First-principles data

We ran DFT (r2SCAN) on Ti3BN (10-2) [P2_1/m] and found that its work function is 3.69 eV.